Computed values

formula & space group & case & theory & result \\
\hline
Co2NbGa(101) & P4/mmm & - & r2SCAN+rVV10 & γ_surf 2.60 J m-2 \\
InAsSe & Pnma & - & r2SCAN+rVV10 & atomic volume 26.5 Å³ per atom \\
V5Mn4Os & P4/mmm & NSP calculation & DFT-r2SCAN & enthalpy of formation -0.19 eV atom⁻¹ \\
BaSr4Ca11O16(103) & I4/mmm & - & DFT-r2SCAN & γ_surf 0.90 J m-2 \\
CaLa2TiO6 & P21/c & - & r2SCAN+rVV10 & enthalpy of formation -3.64 eV atom⁻¹ \\
SrCu2SiS4 & P3_121 & - & a calculation of effective masses (r2SCAN on HSE06's structure, without spin-orbit coupling) & splitting between the top two valence bands at the VBM 0.19 eV \\
MgHfCu4 & F-43m & - & DFT-r2SCAN & calculated band gap E_g 0.00 eV \\
YSc3O6 & P2_1/m & vanadium dopant on a Sc site & r2SCAN, against HSE06's band edges & donor ionisation energy (E_C − E_D) 1.81 eV; energy of the defect's acceptor level (E_VBM = 0) 3.61 eV; deepest defect energy level (above the VBM or below the CBM, whichever is closer) 1.81 eV \\
TlCu4Se3 & P4/mmm & (102) surface & DFT-r2SCAN & γ_surf 0.25 J m-2 \\
YAg2Al3 & P6/mmm & neutral vacancy on the Al sublattice, aluminum chemical potential at its upper limit & DFT-r2SCAN & formation energy E_f 0.69 eV \\
half-Heusler MnCoSb(110) & F-43m & - & DFT-r2SCAN & γ_surf 1.40 J m-2 \\
Bi4TeS5 & C2/m & - & r2SCAN+rVV10 & total magnetic moment per atom 0.00 μB per atom \\
La3GaN & Pm-3m & - & r2SCAN, harmonic & softest optical mode frequency at the Γ point (r2SCAN, negative for an unstable mode) 69 1/cm; max. phonon frequency at q = 0 (r2SCAN, without NAC) 314 1/cm; softest cell-doubling zone-boundary phonon in r2SCAN (imaginary frequencies given as negative) -18 1/cm; largest imaginary phonon frequency (r2SCAN, given as negative, 0 if none) -18 1/cm; highest r2SCAN phonon frequency 380 1/cm \\
CsAgHfSe3 & P2_1/m & - & an optimally tuned hybrid with spin-orbit coupling & calculated band gap E_g 1.72 eV \\
Sr4Bi3 & I-43d & - & r2SCAN+rVV10 & modulus of elasticity in shear 17 GPa; modulus of elasticity in tension 43 GPa \\
Cu3As & P6_3/mmc & - & DFT-r2SCAN & modulus of elasticity in shear 29 GPa; modulus of elasticity in tension 81 GPa \\